Computed values

Formula; Space group; System; Method; Remark; Voronoi atomic spin population ρ [electrons]
α-Al2O3; R-3c; interstitial Co, charge 0, spin 1/2, about C1 symmetry, nucleus: Co with 4 O at 1.91 to 2.24 Å and 1 Al at 2.07 Å, part of the defect and with the most spin; PBEsol on HSE06 geometries; this charge is never the stable one; 0.981
β-trisilicon tetranitride; -; yttrium atom occupying a silicon lattice site, charge -2, spin 1/2, about Cs symmetry, nucleus: Si with 4 N at 1.72 to 1.73 Å, 7.54 Å from the atom with the most spin; PBEsol on HSE06 geometries; this charge is never the stable one; 0.004
m-zirconium oxide; -; cobalt atom occupying a zirconium lattice site, charge -1, spin 2, about C1 symmetry, nucleus: Co with 5 O at 1.89 to 2.30 Å, part of the defect and with the most spin; DD-PBE0 on HSE06 geometries; -; 3.165
ZrSiO4; I41/amd; F on O's site next to La on Zr's site, charge -1, spin 1/2, about Cs symmetry, nucleus: Si with 4 O at 1.61 to 1.63 Å, 3.66 Å from the atom with the most spin, mean of 2 alike; DD-PBE0 on HSE06 geometries; this charge is never the stable one; 0.005
zinc-blende Si0.5Ge0.5; No. 216; tungsten at an interstitial site, an ordered alloy, charge +1, spin 1/2, about C3v symmetry, nucleus: Si with 4 Ge at 2.40 to 2.43 Å and 1 W at 2.52 Å, 2.52 Å from the atom with the most spin; r2SCAN on HSE06 geometries; sensitive to the k-mesh; 0.009
hexagonal lanthanum(III) oxide; No. 164; complex of a nitrogen atom occupying an oxygen lattice site and an yttrium atom occupying a lanthanum lattice site, charge 0, spin 1/2, on the O site with 6 La at a mean 2.73 Å, about Cs symmetry, nucleus: Y with 6 O at 2.24 to 2.73 Å and 1 N at 2.69 Å, part of the defect, 2.69 Å from the atom with the most spin; r2SCAN on HSE06 geometries; -; -0.003
monoclinic hafnium dioxide; No. 14; complex of a lutetium atom occupying a hafnium lattice site and copper at an interstitial site, charge +1, spin 1/2, about C1 symmetry, nucleus: Lu with 7 O at 2.14 to 2.32 Å, part of the defect, 2.99 Å from the atom with the most spin; PBEsol on HSE06 geometries; -; -0.001
alpha-germanium; -; substitutional magnesium atom, at the measured lattice, charge -1, spin 1/2, about Cs symmetry, nucleus: Ge with 3 Ge at 2.42 Å and 1 Mg at 2.57 Å, with the most spin; PBEsol on HSE06 geometries; "not fully relaxed; probably depends on the cell's size; sensitive to the k-mesh"; 0.121
wurtzite AlN; P63mc; Pd on Al's site, charge +1, spin 1, about C3v symmetry, nucleus: Pd with 4 N at 2.00 to 2.05 Å, part of the defect and with the most spin; r2SCAN on HSE06 geometries; -; 0.800
diamond cubic elemental silicon; No. 227; complex of a substitutional sulfur atom and fluorine at an interstitial site, charge 0, spin 1/2, about Cs symmetry, nucleus: F with 1 Si at 1.62 Å, part of the defect, 3.24 Å from the atom with the most spin; PBEsol on HSE06 geometries; "probably depends on the cell's size; sensitive to the k-mesh"; 0.016
β-gallia; -; complex of an iron atom occupying a gallium lattice site and a zirconium atom occupying a gallium lattice site, charge +1, spin 5/2, on the Ga site with 6 O at a mean 2.00 Å and the Ga site with 6 O at a mean 2.00 Å, about C1 symmetry, nucleus: Fe with 6 O at 1.92 to 2.18 Å, part of the defect and with the most spin; r2SCAN on HSE06 geometries; -; 4.192
3C-SiC; F-43m; Ag on Si's site, 3C polytype, charge +1, spin 1, about C3v symmetry, nucleus: Si with 4 C at 1.85 to 1.88 Å, 1.85 Å from the atom with the most spin, mean of 6 alike; DD-PBE0 on HSE06 geometries; -; 0.012